Calculated properties

Hf2Mo3Si4 (P21/c), (010) surface, 10.0 Å film
functional: PBEsol
surface energy: 2.52 J/m²

(100)-oriented GaAl₄P₄As surface (No. 44), film 3.9 angstroms in thickness
functional: PBEsol
surface energy: 0.76 J/m²

ZrWGe (zirconium tungsten germanide) (No. 62), (100) surface plane, film 14.0 angstroms in thickness
functional: vdW-DF3-opt1
remark: doubtful: it includes the strain energy of another functional's geometry
surface energy: 3.04 J/m²

Y₈FeGa₂ intermetallic (No. 12), (110) surface plane, film 4.8 angstroms in thickness
functional: MACE-MPA-0 (machine-learned potential)
surface energy: 0.83 J/m²

Zr₂PtPdGa₂ intermetallic (No. 187), (112̄0) surface plane, film 6.7 angstroms in thickness
functional: HSE06
remark: doubtful: it includes the strain energy of another functional's geometry
surface energy: 1.95 J/m²

Hf5In2 (C2/m), (100) surface, 6.3 Å film
functional: r2SCAN
surface energy: 1.83 J/m²

Be2Zn3SSe4 (Cm), (010) surface, 5.7 Å film
functional: HSE06
surface energy: 0.41 J/m²

Y3ScAg2 (P4/mmm), (110) surface, 10.0 Å film
functional: HSE03
remark: doubtful: it includes the strain energy of another functional's geometry
surface energy: 0.98 J/m²

KNaCu₂Te₂ (potassium sodium copper telluride) (No. 164), (112̄0) surface plane, film 6.6 angstroms in thickness
functional: LDA
remark: doubtful: it includes the strain energy of another functional's geometry
surface energy: 0.53 J/m²

Cs2InCrI6 (Fm-3m), (110) surface, 16.6 Å film
functional: HSE06
remark: not the ground state
surface energy: 0.11 J/m²

CaHgSn intermetallic (No. 186), (112̄0) surface plane, film 9.6 angstroms in thickness
functional: MACE-MPA-0 (machine-learned potential)
surface energy: 0.65 J/m²

Pd₅Au₄Ag₂ intermetallic (No. 2), (100) surface plane, film 9.5 angstroms in thickness
functional: PBEsol
surface energy: 1.74 J/m²

(110)-oriented ordered GaAs₀.₅Sb₀.₅ surface (No. 31), film 8.1 angstroms in thickness
functional: PBEsol
surface energy: 0.73 J/m²

ZnGeO₃ (zinc metagermanate) (No. 62), (100) surface plane, film 10.1 angstroms in thickness
functional: PBEsol
surface energy: 1.11 J/m²

MgSeO₃ (magnesium selenite) (No. 62), (100) surface plane, film 11.8 angstroms in thickness
functional: PBEsol
surface energy: 0.65 J/m²

Cu2GeSe3 (Cmc21), (010) surface, 10.1 Å film
functional: PBEsol+D3(BJ)
remark: doubtful: it includes the strain energy of another functional's geometry
surface energy: 0.62 J/m²

Sn6SSe5 (C2/m), (010) surface, 6.3 Å film
functional: r2SCAN
surface energy: 0.49 J/m²

GdPd₂Si (gadolinium palladium silicide) (No. 62), (100) surface plane, film 7.3 angstroms in thickness
functional: PBEsol
surface energy: 1.76 J/m²

TaNiGa (P-62m), (10-10) surface, 21.7 Å film
functional: HSE06
remark: doubtful: it includes the strain energy of another functional's geometry
surface energy: 2.83 J/m²

(110)-oriented Ba₂CaTeO₆ surface (No. 225), film 11.8 angstroms in thickness
functional: BLYP
remark: doubtful: it includes the strain energy of another functional's geometry
surface energy: 0.98 J/m²

Ru3CuAl2 (P-3m1), (10-10) surface, 3.6 Å film
functional: HSE06
remark: doubtful: it includes the strain energy of another functional's geometry
surface energy: 2.50 J/m²

MoPt2 (Immm), (110) surface, 9.0 Å film
functional: r2SCAN
surface energy: 2.08 J/m²

(112̄0)-oriented ordered In₀.₅Ga₀.₅P surface (No. 156), film 4.0 angstroms in thickness
functional: rev-vdW-DF2
remark: doubtful: it includes the strain energy of another functional's geometry
surface energy: 0.61 J/m²

Y2Pd4Sn (R-3m), (10-11) surface, 11.6 Å film
functional: TM
remark: doubtful: it includes the strain energy of another functional's geometry
surface energy: 1.54 J/m²

Li2BaSrBi2 (P-3m1), (11-20) surface, 4.9 Å film
functional: PET-OMat-S (machine-learned potential)
surface energy: 0.45 J/m²

BeCdHgTe3 (Cm), (010) surface, 10.9 Å film
functional: PBEsol
surface energy: 0.24 J/m²

TlCdBr₃ (thallium cadmium bromide) (No. 62), (010) surface plane, film 6.1 angstroms in thickness
functional: PBEsol
surface energy: 0.19 J/m²

(100)-oriented Cd₄ZnS₄Te surface (No. 44), film 8.3 angstroms in thickness
functional: HSE06
surface energy: 0.32 J/m²

(001)-oriented ordered LaP₀.₂Sb₀.₈ surface (No. 139), film 15.9 angstroms in thickness
functional: r2SCAN+D4
surface energy: 0.63 J/m²

Au₂SnSb (gold tin antimonide) (No. 160), (112̄0) surface plane, film 10.3 angstroms in thickness
functional: vdW-DF-cx
remark: doubtful: it includes the strain energy of another functional's geometry
surface energy: 0.66 J/m²

(010)-oriented ordered Rb₀.₄Na₀.₆Br surface (No. 12), film 8.9 angstroms in thickness
functional: r2SCAN
surface energy: 0.25 J/m²

(100)-oriented SrCo₂PAs surface (No. 107), film 3.8 angstroms in thickness
functional: PBEsol+SOC
surface energy: 1.31 J/m²